formula	space group	case	method	remark	result	measured
tetragonal Y2Pd2In	P4/mbm	-	DFT-PBEsol	-	volume per atom 21.3 Å^3/atom	-
rhombohedral GeSi6C	R3m	-	DFT (r2SCAN)	-	volume per atom 18.1 Å^3/atom	-
tetragonal Ta4RhNi	I422	on the lattice of Ta4RhSn	DFT-PBEsol	-	C33 260.6 GPa; C44 58.69 GPa; ν_VRH 0.333; longitudinal sound speed in the polycrystalline material 3.957 km s⁻¹; polycrystalline transverse sound velocity 1.982 km s⁻¹; Θ_D (elastic) 253.2 K	-
tetragonal CsKH2Cl4	I422	-	PET-MAD-S 1.6 (machine-learned potential)	without LO-TO splitting	highest-frequency Γ mode without LO–TO splitting 830 cm⁻¹	-
hexagonal Ni2Mo3O8	P6_3mc	+2% uniaxial strain along [0001]	DFT (r2SCAN)	doubtful: a label or description may not fit the structure that was computed	volume per atom 11.3 Å^3/atom	-
rhombohedral YCuO3	R-3c	+0.8% biaxial strain in the (0001) plane	hybrid DFT (HSE06)	-	volume per atom 10.7 Å^3/atom	-
L10 NiPt	P4/mmm	+2.4% biaxial strain in the (100) plane, other dimensions held	r2SCAN+SOC	-	magnetic moment per atom 0.62 μB/atom	unstrained NiPt (disordered, Fm-3m): saturation moment per atom 0.25 μB (disordered, vibrating sample magnetometer)
hexagonal Ag9InSn2	P-6m2	+1.5% biaxial strain in the (0001) plane	PET-OMat-S (machine-learned potential)	-	volume per atom 20.1 Å^3/atom	-
HfZrIr2Co2In2	P-4m2	-	DFT (r2SCAN)	-	theoretical energy band gap 0.00 eV	-
Hf4Cr2IrRh	P4/mmm	-	SevenNet-l3i5 (machine-learned potential)	-	C44 19.10 GPa; ν_VRH 0.428; longitudinal sound speed in the polycrystalline material 3.793 km s⁻¹; polycrystalline transverse sound velocity 1.342 km s⁻¹; Θ_D (elastic) 176.3 K	-
trigonal CdTiN2	P3m1	-	PET-OMat-S (machine-learned potential)	-	lowest optical phonon frequency at Γ (imaginary shown as negative) -142.4 cm⁻¹	-
orthorhombic KNaNb2S6	Pmm2	-	SCAN	doubtful: it relaxed to a cell whose proportions differ from the given one's by over 8%	theoretical minimum direct band gap 1.010 eV	-
monoclinic PdCu4Ag2In2	C2/m	-	DFT-PBEsol	without LO-TO splitting	highest-frequency Γ mode without LO–TO splitting 192 cm⁻¹	-
TaMoSi3C5	R3m	-	DFT (r2SCAN)	-	DOS near E_F (about ±0.2 eV) 0.348 states/eV per atom	-
Rb2CoF4	I4/mmm	spins alternating (110) planes	DFT-PBEsol	-	unit-cell parameter a 4.132 Å; c lattice constant 13.50 Å; crystal density 4.405 g/cm^3; mean distance to the closest neighbouring atom 2.248 Å	Rb2CoF4 (K2NiF4 type, I4/mmm): a = 4.135, c = 13.67 Å
trigonal BaInVF6	P3m1	spins parallel	DFT (LDA)	-	magnetic moment per atom 0.22 μB/atom	-